DFT results

* Pt2Pb7Sn (Cm): PET-OMAD-S (machine-learned potential) incompressibility 47 GPa
* cubic perovskite calcium ruthenium trioxide: GGA-PBE ρ 5.206 g/cm³, mean distance to the closest neighbouring atom 2.124 angstrom, lattice constant a 3.922 angstrom, ⟨d_NN⟩ (Ca site, 12-fold coordination) 2.773 angstrom
* 1T-chromium diselenide: rVV10 average volume per atom 21 Å3/atom
* ZrIr4Ga (F-43m): DFT-LDA average volume per atom 16 Å3/atom
* BaAl2HfO6 (I-42m): PBE0@PBE theoretical smallest direct gap 5.810 eV
* NbVO5 (Cm), +1.6% biaxial strain in the (001) plane: PET-OMat-S (machine-learned potential) average volume per atom 14 Å3/atom
* WMo3Te8 (Pmm2), (010) plane strained biaxially by +1.6%: r2SCAN+rVV10 (remark: doubtful) conduction-band effective mass 0.55 m0
* CdMnTe2 (R3m): GGA-PBE (remark: not the ground state) polycrystalline shear modulus in the Voigt-Reuss-Hill approximation 12.53 GPa, Hill Young's modulus E_H 33.80 GPa, elastic stiffness coefficient c11 57.93 GPa, elastic stiffness coefficient c12 29.87 GPa, elastic stiffness coefficient c13 25.03 GPa, elastic stiffness coefficient c33 58.12 GPa
* Zr6NiTe2 (P-62m), (10-10) plane strained biaxially by -2.4%: optB88-vdW theoretical energy gap 0.0 eV
* MoReS2Te2 (Imm2), -1.2% biaxial strain in the (001) plane: GGA-PBEsol average volume per atom 21 Å3/atom
* Ga6P5As (Pmm2), under biaxial strain of +1.6% in the (100) plane, other dimensions fixed: GGA-PBE mean distance to the closest neighbouring atom 2.416 angstrom, min. P–1NN distance 2.407 angstrom, distance from P to its farthest first-shell neighbor 2.426 angstrom
* Sr2ScNbO6 (Pmm2): MACE-MPA-0+D3(BJ) (machine-learned potential) average volume per atom 14 Å3/atom